the gas-phase ligand exchange Ru(acac)2(CO)2 + SiH2I2 → Ru(acac)I(CO)2 + SiH2IOC(CH3)(CHC(CH3)(O)), acac: acetylacetonate | ωB97X-D3(BJ) | Ru-O distance (reacting bond in the first reactant) 2.05 Å | Ru-O Mayer bond order (reacting bond in the first reactant) 0.96 | Hirshfeld charge on the Ru in the first reactant 0.45 e | Si-I distance (reacting bond in the second reactant) 2.41 Å | Si-I Mayer bond order (reacting bond in the second reactant) 1.18 | Hirshfeld charge on the Si in the second reactant 0.24 e
transition state of the gas-phase reaction Ru(acac)2(CO)2 + C6H5OH → Ru(OC6H5)(acac)(CO)2 + Hacac, singlet path; second reactant: a molecular model of a phenolic hydroxyl; surface modeled: an oxidised carbon mask, or a resist; Hacac: acetylacetone (enol), acac: acetylacetonate | ωB97X-D3(BJ) | Ru-O distance (breaking bond) 2.06 Å | Ru-O Mayer bond order (breaking bond) 0.45 | H-O distance (breaking bond) 1.30 Å | H-O Mayer bond order (breaking bond) 0.36 | Ru-O distance (forming bond) 2.11 Å | Ru-O Mayer bond order (forming bond) 0.40